We ran RPBE//rev-vdW-DF2 on Mo(CO)6(ads) → Mo(CO)5(ads) + CO(ads) on Mo(321) (remark: no saddle, as the path falls straight to the products) and found that its peak energy of the proposed reaction pathway with respect to the adsorbed reactant is 0.20 eV and its apparent activation energy along the proposed path, relative to the reactant in the gas phase is -2.20 eV.